DFT results

ωB97M-V/SMD//B3LYP-D4 with no outer waters run on [Ni(C4H4O5)(H2O)5] in water, octahedral, triplet, ligand bound by 1 carboxyl O, protonated at alcohol O; ligand, in any protonation state: L-malate finished: Wiberg index of the nickel–carboxyl oxygen bond = 0.19, WBI_min(Ni–OH2) = 0.15, maximum Ni–OH₂ Wiberg bond index = 0.17
ωB97M-V/SMD//B3LYP-D4 with no outer waters run on [Ni(C2O4)2(H2O)2]²⁻(aq), octahedral, triplet, ligand bound by 4 carboxyl O; ligand, in any protonation state: oxalate finished: Wiberg index of the nickel–carboxyl oxygen bond = 0.18, Ni–O(water) Wiberg bond order = 0.14